Simulation summary

Bi4SSe5 [C2/m] by HSE06@PBE => theoretical smallest direct gap 0.515 eV